formula & space group & system & theory & remark & result & lab value \\
\hline
TaCoSi & Pnma & (112) surface, no spin & r2SCAN meta-GGA & - & work function Φ 4.6 eV & - \\
6H-perovskite Ba$_3$NiO$_9$Ru$_2$ & - & - & r2SCAN meta-GGA & - & incompressibility 122 GPa & - \\
double perovskite Ba$_2$O$_6$TaYb & - & - & r2SCAN meta-GGA & - & calculated bandgap energy 0.9 eV & - \\
MnFeGe & P-3m1 & - & r2SCAN meta-GGA & - & lowest antisite pair formation energy 0.33 eV & - \\
Cu$_2$O$_5$Rh (100) surface & C2/c & - & r2SCAN meta-GGA & on (100), next to Cu and O & r2SCAN energy of H$_2$ fragments coadsorbed on neighboring sites -0.80 eV & - \\
Nb$_5$O$_{15}$Sr$_4$ & C2/m & - & r2SCAN, harmonic & - & r2SCAN wavenumber of the lowest Γ-point optical phonon (negative when imaginary) 64 cm-1; highest Γ-point phonon frequency without LO-TO splitting (r2SCAN) 753 cm-1; lowest cell-doubling phonon frequency (r2SCAN, negative if imaginary) -59 cm-1; softest unstable phonon frequency calculated with the r2SCAN functional (negative, or 0 if there is none) -59 cm-1; maximum phonon wavenumber at the r2SCAN level 819 cm-1 & - \\
BLuPt$_2$ (10$\bar{1}$0) surface & P6$_2$22 & - & r2SCAN meta-GGA & - & specific surface energy 1.9 J/m2 & - \\
O$_{12}$Sn$_5$Ti & Cmmm & - & r2SCAN meta-GGA & - & ρ$_{calc}$ 6.51 g/cm3; energy relative to competing phases 17 meV/atom; E$_{coh}$ per atom 5.15 eV/atom & - \\
BeGeK$_2$Te$_4$ & I$\bar{4}$2m & - & r2SCAN+rVV10 & - & incompressibility 24 GPa & - \\
Ba$_3$PdSb$_2$ & Pnma & - & HSE06 hybrid DFT & - & calculated bandgap energy 0.7 eV & - \\
PtC2O4N3H8Cl2 & P-1 & - & r2SCAN+rVV10 & - & elastic shear modulus 7 GPa; modulus of elasticity in tension 18 GPa & - \\
Ir$_3$Ni$_{13}$ & Amm2 & - & r2SCAN meta-GGA & - & incompressibility 234 GPa & - \\
rock-salt gallium mononitride & Fm$\bar{3}$m & start: r²SCAN & GW (G0W0 from r2SCAN) & - & calculated bandgap energy 2.0 eV & GaN (P63mc): band gap = 3.4 eV (bulk) \\
BIBO & Pca2$_1$ & - & r2SCAN meta-GGA & - & position of the hole polaron level relative to the valence band edge 2.11 eV; E$_{ST}$ (hole) 0.57 eV; O-site self-trapped hole (STH) level above the valence band edge 2.11 eV & - \\
calcium indium oxide & Fd$\bar{3}$m & - & r2SCAN+rVV10, averaged at 300 K & - & direction-averaged hole mass 3.26 m0 & - \\
NbRuB & Cmcm & - & r2SCAN meta-GGA & the magnetic order is undecided & maximum magnetic moment on an individual atom 0.95 μB; J$_s$ 0.32 T; absolute spin polarisation at the Fermi level 3 %; FM stabilisation energy against the most favourable competing order 2 meV per magnetic atom & - \\